{"compound": "cobalt manganese scandium oxide (Co₂MnSc₆O₁₂)", "space_group": "#141", "method": "r2SCAN+U+rVV10", "density [g/cm³]": 4.18, "energy above competing phases [meV/atom]": 33}